ScHfN2 (space group No. 123), Zr-on-Hf substitution, 1 of 8 replaced
functional: SevenNet-l3i5 (machine-learned potential)
substitution energy E_sub: 0.23 eV

CsRbNa2Se2 (space group P4mm), Pb substituting for Na, 1 in 8
functional: r2SCAN meta-GGA
substitution energy E_sub: 2.63 eV

MgZnSe2 (space group I-42d), In substituting for Mg, 1 in 8
functional: DFT-LDA
remark: doubtful: it includes the strain energy of another functional's geometry
substitution energy E_sub: 2.39 eV

Zr8Al4CN3 (space group No. 164), F-on-N substitution (site 2 of 2), 1 of 9 replaced
functional: DFT (PBEsol)
substitution energy E_sub: 1.27 eV

NbW3CN3 (space group No. 8), Bi-on-W substitution (next to 1 C and 5 N), 1 of 9 replaced
functional: HSE06 hybrid DFT
remark: doubtful: it includes the strain energy of another functional's geometry
substitution energy E_sub: 5.14 eV

Au8Ga3Sn2 (space group No. 12), Zn-on-Ga substitution (8-fold site), 1 of 6 replaced
functional: DFT (PBEsol)
substitution energy E_sub: 0.16 eV

InGaAlN3 (space group No. 9), Cd-on-In substitution, 1 of 6 replaced
functional: PET-OMat-S (machine-learned potential)
substitution energy E_sub: 1.40 eV

NbCr4Ga (space group F-43m), Si substituting for Ga, 1 in 4
functional: optB88-vdW
remark: doubtful: it includes the strain energy of another functional's geometry
substitution energy E_sub: -0.16 eV

cubic strontium titanium trioxide, Rh-on-Sr substitution, 1 of 8 replaced
functional: DFT (PBEsol)
remark: doubtful: the cell's symmetry or starting geometry may have kept it from a lower structure
substitution energy E_sub: 9.82 eV

Ca3Cu2Ni2As4 (space group No. 164), Hf-on-Ca substitution (next to 6 As and 6 Cu), 1 of 9 replaced
functional: r2SCAN+rVV10
remark: doubtful: it includes the strain energy of another functional's geometry
substitution energy E_sub: 1.61 eV

Zr3N2S (space group No. 194), Br-on-S substitution, 1 of 6 replaced
functional: DFT (PBEsol)
substitution energy E_sub: 2.13 eV

ZrMo3S5Te3 (space group No. 156), As-on-S substitution (site 4 of 5), 1 of 20 replaced
functional: HSE06+D3(BJ)
remark: doubtful
substitution energy E_sub: 2.51 eV

Fe5Co3B4 (space group No. 8), Zn-on-Fe substitution (site 4 of 5), 1 of 15 replaced
functional: r2SCAN+rVV10
remark: doubtful: it includes the strain energy of another functional's geometry
substitution energy E_sub: 1.01 eV

Zr2RuPt3Si4 (space group No. 115), Sc-on-Zr substitution, 1 of 8 replaced
functional: DFT (PBEsol)
substitution energy E_sub: 0.04 eV

LaYNi4Ga2 (space group No. 187), Zn-on-Ni substitution (next to 3 Ga, 1 La, 3 Ni and 3 Y), 1 of 16 replaced
functional: r2SCAN meta-GGA
substitution energy E_sub: 0.16 eV

B1 chromium(III) nitride, Ru-on-Cr substitution, 1 of 16 replaced
functional: DFT (PBEsol)
remark: not the ground state
substitution energy E_sub: 2.48 eV

TiTa2AlC2 (space group No. 194), Si-on-Al substitution, 1 of 8 replaced
functional: DFT (PBEsol)
substitution energy E_sub: 0.01 eV

Ca3TlN (space group No. 221), Cd-on-Ca substitution, 1 of 24 replaced
functional: DFT (PBEsol)
remark: doubtful
substitution energy E_sub: 1.29 eV

Au3In4 (space group No. 220), Ag-on-Au substitution, 1 of 12 replaced
functional: DFT (PBEsol)
substitution energy E_sub: 0.51 eV

6R-tantalum disulphide (space group No. 160), Sn-on-Ta substitution (site 2 of 2), 1 of 8 replaced
functional: OFR2
remark: doubtful: it includes the strain energy of another functional's geometry
substitution energy E_sub: 4.10 eV

YScCS (space group No. 160), N-on-C substitution, 1 of 13 replaced
functional: MACE-MPA-0 (machine-learned potential)
substitution energy E_sub: -2.52 eV

CuAu-ordered CuInS2 (space group P-4m2), Ga substituting for In, 1 in 8
functional: DFT-LDA
remark: doubtful: it includes the strain energy of another functional's geometry
substitution energy E_sub: -0.38 eV

ordered Sr0.75Ca0.25F2 (space group No. 139), Bi-on-Ca substitution, 1 of 4 replaced
functional: SevenNet-0 (machine-learned potential)
substitution energy E_sub: 5.91 eV

ScHf2Rh4Zn (space group R-3m), Cd substituting for Zn, 1 in 4
functional: r2SCAN+D3(BJ)-ATM
substitution energy E_sub: 0.48 eV

Cu2ZnGeTe4 (space group No. 82), Rh-on-Cu substitution (site 2 of 2), 1 of 8 replaced
functional: MACE-MPA-0 (machine-learned potential)
substitution energy E_sub: 0.44 eV

In3Sn4 (space group No. 139), Ga-on-In substitution (next to 8 In and 4 Sn), 1 of 15 replaced
functional: AM05
remark: doubtful: it includes the strain energy of another functional's geometry
substitution energy E_sub: 0.10 eV

germanium-III, substitutional Ag (site 1 of 2), 1 of 48 replaced
functional: r2SCAN+SOC
remark: doubtful: it includes the strain energy of another functional's geometry
substitution energy E_sub: 1.93 eV

GeSi5C2 (space group P3m1), P substituting for C (next to 4 Si), 1 in 8
functional: DFT (PBEsol)
substitution energy E_sub: -0.62 eV

SnAl4O7 (space group Pmn21), Bi substituting for Sn, 1 in 4
functional: DFT (PBEsol)
substitution energy E_sub: 2.02 eV

Hf2Zr2CN3 (space group No. 156), Sn-on-Zr substitution (next to 6 N), 1 of 8 replaced
functional: PET-OMAD-S (machine-learned potential)
substitution energy E_sub: 6.09 eV

Pd2BiTe3 (space group No. 164), Mo-on-Bi substitution, 1 of 6 replaced
functional: SOGGA
substitution energy E_sub: 3.14 eV

Rb2NbBr2I4 (space group C2/m), Cl substituting for I (3-fold site), 1 in 16
functional: r2SCAN meta-GGA
substitution energy E_sub: -0.85 eV